Calculated properties

An ordered monolayer of the carboxylic acid C5H10O2 (R-COOH → RCOO* + ½ H2, R = butyl) on pristine Nb(110) (4.34 × 10¹⁴ molecules/cm², 1 per cell) was studied in BEEF-vdW on rev-vdW-DF2 geometries (remark: not checked against measurements), where its work function of the uncoated surface equals 4.68 eV.
Within r2SCAN+rVV10 on rev-vdW-DF2 geometries, an ordered monolayer of the carboxylic acid C5H10O2 (R-COOH → RCOO* + ½ H2, R = butyl) on clean Ta-terminated θ-TaN(0001) (4.48 × 10¹⁴ molecules/cm², 1 per cell) (remark: not checked against measurements) is found to have a work function of the uncoated surface of 5.25 eV.
Within optB88-vdW on rev-vdW-DF2 geometries, an ordered monolayer of the phosphonic acid C18H39O3P (R-PO(OH)2 → RPO3* + H2, R = octadecyl) on pristine Ir(111) (3.93 × 10¹⁴ molecules/cm², 1 per cell) (remark: not checked against measurements; noisy by about 0.05 eV) is found to have a work function of the uncoated surface of 5.77 eV.
An ordered monolayer of the amine C12H27N (R-NH2 → RNH2*, R = dodecyl) on bare WC(0001), ending in W (5.47 × 10¹⁴ molecules/cm², 2 per cell) was studied in optB88-vdW on rev-vdW-DF2 geometries (remark: not checked against measurements; noisy by about 0.05 eV), where its work function of the uncoated surface equals 5.08 eV.